[HSEsol] Nb1 Si1 V1 in Pnma, (001) surface plane, film thickness 15.7 Å: calculated band gap = 0.00 eV
[HISS] HfRhNiSn in F-43m, neutral Ni-on-Sn antisite, 32-atom cell: density of states within about 0.4 eV of the Fermi level = 0.436 states/eV per atom
[hybrid DFT (HSE06)] Sn4Si2Ge5N in Amm2, far pair: density of states within about 0.4 eV of the Fermi level = 0.090 states/eV per atom
[DFT (PBEsol)] Y3Sc2InN6 in C2/m, Zr substituting for Y (site 1 of 2), 1 in 9: substitution energy = -0.70 eV
[DFT (r2SCAN)] ZrCo2Ni4, (101) film, about 11 Å thick (on the ordered crystal's own axes): calculated band gap = 0.00 eV
[SevenNet-l3i5 (machine-learned potential)] tetrapalladium sulfide in P4̄2₁c: shear modulus (Hill average) = 32.53 GPa, Young's modulus (Hill average) = 90.72 GPa, elastic constant C11 = 204.7 GPa, elastic constant C12 = 110.5 GPa, elastic constant C13 = 122.1 GPa, elastic constant C33 = 173.3 GPa
[DFT (PBEsol)] Fe2 Pd1 Ti3 in P4/mmm: volume = 13.4 Å³/atom
[DFT (r2SCAN)] Se1 Te1 Y2 in P6₃/mmc, Yᵢ⁰, supercell of 32 atoms: density of states within about 0.4 eV of the Fermi level = 0.502 states/eV per atom
[MS-B86bl] Al3 Cu2 Ni1 in P4/mmm, Au_Cu, 1 in every 8 substituted: density of states within about 0.4 eV of the Fermi level = 0.237 states/eV per atom
[DFT (r2SCAN)] Al5 Co2 Rh2 Ru1 in Cm, Ge_Al (next to 6 Al, 3 Co, 4 Rh and 1 Ru), 1 in every 15 substituted: substitution energy = 1.34 eV
[hybrid DFT (HSE06)] Ac2 Cl8 Cs1 K1 in Imma: volume = 33.3 Å³/atom
[DFT (PBEsol)] Mg1 Pd2 Sc3 in P4/mmm: bulk modulus = 80 GPa
[DFT (r2SCAN)] Ge4 Ni5 Pd1 Pt1 in P3m1, Al_Ge (8-fold site), 1 in every 12 substituted: lattice constant a = 3.928 Å, lattice constant c = 11.12 Å, mean distance from the doped site to its 8 nearest neighbours = 2.550 Å, change in volume per atom = -0.210 %
[SevenNet-l3i5 (machine-learned potential)] In2BSb3 in I-4m2: shear modulus (Hill average) = 12.27 GPa, Young's modulus (Hill average) = 33.82 GPa, elastic constant C11 = 64.10 GPa, elastic constant C12 = 30.29 GPa, elastic constant C13 = 40.85 GPa, elastic constant C33 = 66.36 GPa
[DFT (PBEsol)] Au1 Ni1 Sb10 Sn8 in Cmmm (remark: doubtful: the cell and its end members may not have kept one structure): energy of mixing from AuSn4Sb5 and NiSn4Sb5 in the I4/mmm structure = 2.967 meV/atom
[rMS-RPBEl] indium monoselenide, (001)-cut slab, thickness ≈ 9 Å: density of states within about 0.2 eV of the Fermi level = 0.340 states/eV per atom
[DFT (r2SCAN)] InGa3AlP5 in Cm, (010) surface, 5.9 Å film: ionization energy = 5.70 eV
[r2SCAN+D3(BJ)-ATM] F1 Lu1 O3 Se1 in P2₁/m, Br_O (3-fold site), 1 in every 12 substituted (remark: doubtful): calculated widest gap near the Fermi level = 2.124 eV
[DFT (PBEsol)] NbO, (110) film, about 10 Å thick, with W for the outermost Nb: work function = 4.20 eV
[DFT (PBEsol)] La2PdNiCu in P21/m, (010) surface, 6.2 Å film: density of states within about 0.2 eV of the Fermi level = 0.685 states/eV per atom
[HISS] Cd1 Co2 F6 in P3̄1m, (101̄0) surface plane, film thickness 13.4 Å: largest spin moment on one atom = 2.752 μB
[revTPSS] Co2 Ni2 Pd1 Si10 in Imm2: density of states within about 0.4 eV of the Fermi level = 0.192 states/eV per atom
[DFT (PBEsol)] Ba2 O4 Sc1 in I4/mmm, (100) surface plane, film thickness 6.2 Å: work function = 4.36 eV
[hybrid DFT (HSE06)] BaNiCu2 in R-3m, (11-20) surface, 6.2 Å film (remark: doubtful: it includes the strain energy of another functional's geometry): surface energy = 0.84 J/m2
[PBEsol+DMFT] tetragonal BaNi₂P₄: calculated band gap = 0.00 eV
[DFT (PBEsol)] Ni5 Ru4 V4 in I4/m, (101) surface plane, film thickness 10.4 Å: density of states within about 0.2 eV of the Fermi level = 0.915 states/eV per atom
[DFT (PBEsol)] ZrV4Ru5 in P4/mmm, neutral H interstitial, 40-atom cell, from the pure elements: formation energy = -0.51 eV
[DFT (r2SCAN)] Cd2 Cu6 Mg2 Pd1 Pt1 in R3m: volume = 14.9 Å³/atom
[DFT (PBEsol)] Al2 Cu1 Ir2 Ni1 Ti2 in P4̄m2, Ni_Al⁰, 32-atom supercell, elemental reference states: formation energy = 1.56 eV
[DD-PBE0] Ag1 F2 Na1 in P6₃/mmc, K_Na, 1 in every 8 substituted: calculated widest gap near the Fermi level = 4.970 eV, calculated gap between filled and empty levels = 4.970 eV
[r2SCAN+D3(BJ)+SOC] Al1 Nb2 Ru3 in P4/mmm, (110) surface plane, film thickness 8.8 Å: work function = 4.47 eV
[DFT (r2SCAN)] NiPSe3 in C2/m (remark: not the ground state; doubtful: it includes the strain energy of another functional's geometry): formation energy = -0.27 eV/atom